[transition-state theory on optB88-vdW//r2SCAN+rVV10] bare platinum(111), reaction HfCp(NMe2)3 → C11H22HfN3* + H* (by C-H scission; HfCp(NMe2)3 = (cyclopentadienyl)tris(dimethylamido)hafnium), 1.07 nm² cell, gas at 10 Pa (remark: r2SCAN+rVV10 missed its lab check on sticking probabilities; its electronic state is in doubt; with estimated vibrations): activation energy of the reaction from the adsorbed state, from the local Arrhenius slope at 250 °C = 0.91 eV, log10 of the forward rate constant from the adsorbed state (s⁻¹) at 250 °C = 5.3, log10 of the backward rate constant (s⁻¹) at 250 °C = 2.4, decadic logarithm of the reaction probability per incident molecule at 250 °C = 0.0
[transition-state theory on r2SCAN+rVV10] bare tungsten(110), reaction ZrCp(NMe2)3 → C11H22N3Zr* + H* (by C-H scission; ZrCp(NMe2)3 = (cyclopentadienyl)tris(dimethylamido)zirconium) at a full inhibitor layer of aniline (bound by aniline → C6H6N* + ½ H2; 2.7 per nm²), less one molecule per cell,, 1.48 nm² cell, gas at 10 Pa (remark: not checked against measurements; with estimated vibrations): activation energy of the reaction from the adsorbed state, from the local Arrhenius slope at 250 °C = 0.80 eV, log10 of the attempt frequency for reaction from the adsorbed state in s⁻¹ at 250 °C = 13.1, log10 of the forward rate constant from the adsorbed state (s⁻¹) at 250 °C = 5.3, log10 of the backward rate constant (s⁻¹) at 250 °C = 3.6, decadic logarithm of the reaction probability per incident molecule at 250 °C = -1.0